DFT results

formula; space group; system; lab value; method; remark; result
BaTeSe2(0 0 1); No. 15; 14.4 Å film; -; PET-OMat-S (machine-learned potential); -; E_surf 0.2 J/m2
GaInN2; No. 6; scandium-for-indium substitution (ScIn) (site 2 of 3), 1 in 6; -; DFT (LDA); doubtful: it includes the strain energy of another functional's geometry; substitution energy E_sub -3.5 eV
Heusler GaMnCo2; -; -; ordered moment = 3 μB (L21, for Mn); DFT (LDA); -; "mean density of states in a window of roughly ±0.4 eV centred on EF 0.789 states/eV per atom; spin polarization near EF 58.65 %; largest atomic spin magnetic moment 2.593 μ_B"
CuSc2LuO6; No. 2; -; -; DFT-PBEsol; doubtful; average electron effective mass 1.63 m_0
Sr2H3B5O11; No. 5; neutral vacancy on the hydrogen sublattice (VH) (2-fold site), 42-atom cell; -; r2SCAN+D3(BJ); -; "total magnetic moment per cell 1 μ_B; largest atomic spin magnetic moment 0.691 μ_B"
NbZrCN; No. 25; selenium-for-nitrogen substitution (SeN) (next to 4 Nb and 2 Zr), 1 in 8; -; MS-B86bl; -; mean density of states in a window of roughly ±0.4 eV centred on EF 0.273 states/eV per atom
Co3FeGe(0 0 1); No. 63; 4.0 Å film; -; MS-B86bl; -; workfunction 4.4 eV
Ti2ZrBa3O9; No. 164; -; -; DFT-HSE06; -; "computed largest energy gap near the Fermi level 3.595 eV; computed E_gap (HOMO-LUMO) 3.595 eV"